{"compound": "Ga17Zn11Cu", "space_group": "Cm, no. 8", "method": "DFT (r2SCAN)", "nearest neighbours (Cu–Ga) [Å]": 2.49, "nearest neighbours (Ga–Ga) [Å]": 2.51, "nearest neighbours (Cu–Zn) [Å]": 2.52, "nearest neighbours (Zn–Ga) [Å]": 2.53, "nearest neighbours (Zn–Zn) [Å]": 2.58}
{"compound": "Sr3Ag4In2", "space_group": "C2/m", "method": "DFT (r2SCAN)", "width of hyperbolic range [eV]": 0.00, "mean interband ε2 from 800 to 2500 nm": 38}
{"compound": "Au2IrMg4", "space_group": "R-3m, no. 166", "system": "193Ir Mössbauer spectrum", "method": "DFT (r2SCAN)", "isomer shift against Ir metal (Ir) [mm/s]": -0.20}
{"compound": "BiLa3S6", "space_group": "Cmc21, no. 36", "method": "r2SCAN+rVV10", "volume [Å³ per atom]": 27.3}
{"compound": "CaAuZn2Al", "space_group": "Imm2", "method": "DFT (r2SCAN)", "permittivity at 633 nm (ε1)": -16, "permittivity at 633 nm (ε2)": 16}
{"compound": "Ag3PdSc3O8", "space_group": "C2/m", "method": "hybrid DFT (HSE06)", "calculated least direct gap [eV]": 2.37, "calculated band gap with spin-orbit coupling [eV]": 2.22}
{"compound": "Pd3Mg2P2", "space_group": "C2/m, no. 12", "method": "DFT (r2SCAN)", "mean Bader charge (Mg) [e]": 1.64, "mean Bader charge (Pd) [e]": -0.56, "mean Bader charge (P) [e]": -0.80}
{"compound": "K2B4O5(OH)4", "space_group": "Pbcn", "method": "r2SCAN shifted to the HSE06 gap", "refractive index at long wavelengths": 1.50, "electronic permittivity": 2.26, "refractive index at 589 nm": 1.51, "birefringence at long wavelengths": 0.043, "birefringence at 589 nm": 0.044, "Abbe number": 88}
{"compound": "Ni2CaO4", "space_group": "C2/m, no. 12", "method": "r2SCAN+U", "hole mass (along b) [m_e]": 0.98, "hole mass (along a) [m_e]": 1.4, "hole mass (normal to the ab plane) [m_e]": 35}
{"compound": "YTiSn", "space_group": "P4/nmm", "method": "DFT (r2SCAN)", "field gradient Vzz (Y) [×10²¹ V/m²]": -3.06, "field gradient's asymmetry (Y)": 0.00, "field gradient Vzz (Ti) [×10²¹ V/m²]": -0.09, "field gradient's asymmetry (Ti)": 0.00, "quadrupole coupling size (Ti) [MHz]": 0.513, "highest NQR line (Ti) [MHz]": 0.110}
{"compound": "InMgNaBr6", "space_group": "P-31c, no. 163", "method": "r2SCAN+rVV10", "energy above hull [meV/atom]": 10, "cohesive energy [eV/atom]": 3.02, "density [g/cm³]": 4.13}
{"compound": "Sn2GaIn2", "space_group": "C2/m, no. 12", "method": "DFT (r2SCAN)", "mean Bader charge (In) [e]": 0.12, "mean Bader charge (Ga) [e]": -0.12, "mean Bader charge (Sn) [e]": -0.06}
{"compound": "SnNb5B2", "space_group": "I4/mcm, no. 140", "method": "DFT (r2SCAN)", "remark": "metallic, and in good metals electrons carry most of the heat", "bulk over shear modulus": 1.66, "longitudinal sound speed [km/s]": 6.62, "transverse sound speed [km/s]": 3.82, "mean sound speed [km/s]": 4.24, "Debye temperature [K]": 508, "minimum lattice thermal conductivity [W/(m K)]": 1.3}
{"compound": "Sr2TlKCl6", "space_group": "R3, no. 146", "method": "r2SCAN+rVV10", "mean electron effective mass [electron masses]": 1.00}
{"compound": "β-gallium(III) selenide", "method": "DFT (r2SCAN)", "elastic constant (C44) [GPa]": 21.7, "elastic constant (C55) [GPa]": 21.2, "elastic constant (C66) [GPa]": 25.4, "elastic constant (C15) [GPa]": 7.6, "elastic constant (C25) [GPa]": -8.4, "elastic constant (C35) [GPa]": -3.1}
{"compound": "Cs2NbI4Cl2", "space_group": "I4/mmm", "method": "r2SCAN+rVV10", "mean electron effective mass [electron masses]": 2.40}
{"compound": "CsZnPO4", "space_group": "P21/c", "method": "DFT (r2SCAN)", "electron density of states mass [m_e]": 0.46, "effective density of conduction states at 300 K [per cm³]": 7.9e+18, "distance to the next conduction band [eV]": 0.32, "hole mass [m_e]": 25, "hole density of states mass [m_e]": 17, "effective density of valence states at 300 K [per cm³]": 1.8e+21}
{"compound": "TiCaNa2O4", "space_group": "I-42m, no. 121", "method": "r2SCAN shifted to the HSE06 gap", "refractive index at long wavelengths": 1.71, "electronic permittivity": 2.94, "refractive index at 589 nm": 1.74, "birefringence at long wavelengths": 0.044, "birefringence at 589 nm": 0.047, "Abbe number": 35}
{"compound": "CsGd2Ag3Se5", "space_group": "Cmcm", "method": "r2SCAN+rVV10", "electron density of states mass [m_e]": 0.28, "effective density of conduction states at 300 K [per cm³]": 3.7e+18, "distance to the next conduction band of its spin [eV]": 0.28, "hole mass [m_e]": 0.61, "hole density of states mass [m_e]": 0.78, "effective density of valence states at 300 K [per cm³]": 1.7e+19}
{"compound": "SnZr4N2S", "space_group": "P-6m2, no. 187", "method": "DFT (r2SCAN)", "resistivity times mean free path along worst axis [×10⁻¹⁶ Ω m²]": 29.8}
{"compound": "Zr2Pt9Au", "space_group": "P4/mmm", "method": "DFT (r2SCAN)", "bulk modulus [GPa]": 233}
{"compound": "BPSe4", "space_group": "P222, no. 16", "method": "r2SCAN+rVV10", "distance to the next valence band [eV]": 0.19}
{"compound": "Bi2CrZr6", "space_group": "P-62m, no. 189", "method": "DFT (r2SCAN)", "states at Fermi level with spin-orbit coupling [per eV per atom]": 0.66}
{"compound": "C15H8BrNS2", "space_group": "P-1", "method": "r2SCAN+rVV10", "hole mass (along b) [m_e]": 2.7, "hole mass (at 5° from the normal to the ab plane) [m_e]": 4.9}